Simulation summary

MACE-MPA-0 (machine-learned potential) gives Zr4Si4Te2SeS (No. 39) (remark: doubtful: it relaxed to a cell whose proportions differ from the given one's by over 8%) a volume of 20.9 Å³/atom.
SevenNet-0+D3(BJ) (machine-learned potential) gives Si2H2Cl4 (No. 14) a volume of 22.7 Å³/atom.
PET-OMat-S (machine-learned potential) gives FeCo5Pd (No. 160) a volume of 11.8 Å³/atom.
DFT (r2SCAN) predicts that Sc2AuGa3 (No. 156) has a volume of 18.4 Å³/atom.
DFT (r2SCAN) predicts that PbHgZnTe3 (No. 107) (at 1 GPa) has a volume of 28.5 Å³/atom.
DFT (r2SCAN) predicts that Ga2Al5P4As3 (No. 160) (+1.5% biaxial strain parallel to (10-10)) has a volume of 21.9 Å³/atom.
rVV10 predicts that C5H9Br4Hg2NO2 (P1) (remark: doubtful: the cell isn't fully relaxed) has a volume of 14.6 Å³/atom.
MACE-MPA-0+D3(BJ) (machine-learned potential) predicts that krypton (No. 225) (at 4.5 GPa) has a volume of 25.8 Å³/atom.
MS2 gives CuCdAlSe3 (No. 8) a volume of 23.6 Å³/atom.
vdW-DF3-opt1 predicts that CrMn2 (No. 227) has a volume of 10.9 Å³/atom.
DFT (r2SCAN) predicts that MgZn5S4Se2 (No. 156) (at 3 GPa) has a volume of 20.3 Å³/atom.
DFT (PBEsol) predicts that Sc2ZrPd (No. 123) has a volume of 19.9 Å³/atom.
EAM (force field) predicts that Pt7Pb (No. 225) (-1% biaxial strain parallel to (110)) has a volume of 16.6 Å³/atom.
DFT (PBEsol) predicts that Fe4Co4PtNi (No. 38) has a volume of 11.2 Å³/atom.
SCAN predicts that AgHgF3 (No. 221) has a volume of 17.7 Å³/atom.
DFT-LDA predicts that PbRu2S6 (No. 162) (at 6 GPa) has a volume of 17.0 Å³/atom.
hybrid DFT (HSE06) gives ScPt6Ag (No. 123) (+0.8% biaxial strain parallel to (001)) a volume of 15.7 Å³/atom.
GFN1-xTB (tight binding) gives V3WCN2 (No. 44) a volume of 8.9 Å³/atom.
PBE+U predicts that NaLiV3O7 (No. 69) has a volume of 11.1 Å³/atom.
PBEsol0 gives LiBa2CuO4 (P4/mmm) a volume of 14.7 Å³/atom.
DFT (r2SCAN) gives CoAgInBi (No. 31) a volume of 20.5 Å³/atom.
DFT (PBEsol) predicts that PdLi8 (I4/mmm) has a volume of 17.1 Å³/atom.
DFT (r2SCAN) predicts that Ag4Mg5Tl (No. 123) has a volume of 19.1 Å³/atom.
MEAM (force field) predicts that Pt3Cu4 (No. 160) has a volume of 13.5 Å³/atom.
DFT (PBEsol) predicts that copper germanide (No. 139) has a volume of 12.2 Å³/atom.
SevenNet-l3i5 (machine-learned potential) gives ordered W0.75Mo0.25O3 (No. 25) (+0.5% biaxial strain parallel to (010)) a volume of 14.6 Å³/atom.
r2SCAN+D3(BJ) predicts that Ga6Al2Se5S3 (No. 156) (at 4 GPa) has a volume of 21.3 Å³/atom.
DFT (PBEsol) gives Ga3Al2PSb4 (No. 160) (uniaxial strain ε = -2.4% along [11-20]) a volume of 26.8 Å³/atom.
DFT (PBEsol) predicts that Ba3FeSn2O9 (No. 164) has a volume of 13.4 Å³/atom.
rev-vdW-DF2 gives GeC (P63/mmc) a volume of 16.2 Å³/atom.
PET-OMat-S (machine-learned potential) predicts that MnNi5Al4 (No. 123) has a volume of 12.1 Å³/atom.
MS1 predicts that InGa2Al3Sb6 (R3) has a volume of 30.3 Å³/atom.